Computed values

When gaseous GeFBr2 (name: dibromofluorogermyl radical) is calculated with ωB97X-D3(BJ), the net atomic charge of germanium in the Hirshfeld scheme is 0.40 e, the net atomic charge of fluorine in the Hirshfeld scheme is -0.23 e, the Hirshfeld charge on each Br atom is -0.09 e, the Hirshfeld spin population on the Ge atom is 0.57, the Hirshfeld spin population on the F atom is 0.07 and the Hirshfeld ρ_s per Br atom is 0.18.
We ran ωB97X-D3(BJ) on gaseous GeH2(SiH3)⁺ (singlet, cation of: dihydrido(silyl)germanium) and found that its net atomic charge of germanium in the Hirshfeld scheme is 0.64 e, its Hirshfeld charge of each terminal hydrogen attached directly to the central germanium is 0.02 e and its Hirshfeld partial charge on the silyl ligand is 0.32 e.
We ran ωB97X-D3(BJ) on gaseous GeOI2⁻ (doublet, anion of: diiodooxogermanium) and found that its net atomic charge of germanium in the Hirshfeld scheme is 0.15 e, its net atomic charge of oxygen in the Hirshfeld scheme is -0.53 e, its Hirshfeld charge on each I atom is -0.31 e, its Hirshfeld spin population on the Ge atom is 0.40, its Hirshfeld spin population on the O atom is 0.23 and its Hirshfeld ρ_s per I atom is 0.19.
When gaseous GeCpMe3⁺ (doublet, cation of: (cyclopentadienyl)trimethylgermane) is calculated with ωB97X-D3(BJ), the net atomic charge of germanium in the Hirshfeld scheme is 0.47 e, the Hirshfeld charge of the cyclopentadienyl ligand is 0.58 e, the Hirshfeld charge on each CH3 ligand is -0.01 e, the Hirshfeld spin population on the Ge atom is 0.01, the Hirshfeld spin population on the Cp ligand is 0.98 and the Hirshfeld spin density on each methyl ligand is 0.